Computed values

At the PBEsol level, a film, in (001) orientation, of Rb2CaH4 (approximately 15 Å thick, with Cl on the outermost H sites) shows a VBM depth below vacuum of 5.1 eV.